Simulation summary

According to HSE06, the point defect Cu_i in zinc-blende SiGe (F-43m, No. 216) (an ordered alloy, charge 0, spin 1/2, about Td symmetry, nucleus: Ge with 4 Si at 2.40 Å, 4.81 Å from the atom with the most spin, mean of 4 alike) (remark: probably depends on the cell's size; the isotropic part lacks core polarization) has a germanium-73 hyperfine tensor eigenvalue closest to zero of -7.63 MHz, an intermediate-magnitude principal value of the ⁷³Ge hyperfine tensor of -7.63 MHz and a largest-magnitude principal value of the ⁷³Ge hyperfine tensor of -7.94 MHz.
According to HSE06, the B_Ge-V_Ge complex in germanium (Ge) (at the measured lattice, charge 0, spin 1/2, about Cs symmetry, nucleus: Ge with 4 Ge at 2.45 to 2.47 Å, 2.47 Å from the atom with the most spin, mean of 2 alike) (remark: sensitive to the k-mesh; the isotropic part lacks core polarization) has a germanium-73 hyperfine tensor eigenvalue closest to zero of -4.11 MHz, an intermediate-magnitude principal value of the ⁷³Ge hyperfine tensor of -5.07 MHz and a largest-magnitude principal value of the ⁷³Ge hyperfine tensor of -11.3 MHz.
According to HSE06, a vacancy of O in α-quartz GeO2 (P3121) (charge +1, spin 1/2, about C1 symmetry, nucleus: Ge with 4 O at 1.74 to 1.75 Å, 3.18 Å from the atom with the most spin) (remark: this charge is never the stable one; the isotropic part lacks core polarization) has a germanium-73 hyperfine tensor eigenvalue closest to zero of -23.4 MHz, an intermediate-magnitude principal value of the ⁷³Ge hyperfine tensor of -23.5 MHz and a largest-magnitude principal value of the ⁷³Ge hyperfine tensor of -26.9 MHz.